We ran rev-vdW-DF2 on Ga2InAu2 [#194] (uniaxial strain ε = +3% along [0001]) (remark: doubtful) and found that its energy difference ΔE with respect to the unstrained lattice is 6.548 meV/atom.
We ran DFT (LDA) on Pb4SSe2Te [I-42m] and found that its enthalpy of formation is -0.20 eV per atom.
When MnAl2HfO6 [R3] is calculated with DFT-HSE06 (remark: not the ground state), the stiffness matrix element C44 is 90.25 GPa, the max. atomic spin moment ms is 4.380 Bohr magnetons, the Poisson's ratio (Hill) is 0.277, the polycrystalline longitudinal sound velocity is 7.077 km s⁻¹, the transverse acoustic velocity vT in polycrystalline form is 3.933 km s⁻¹ and the Debye characteristic temperature from elastic data is 607.3 K.
When CH3F [#14] is calculated with DD-RSH-CAM, the calculated direct band gap is 13.37 eV.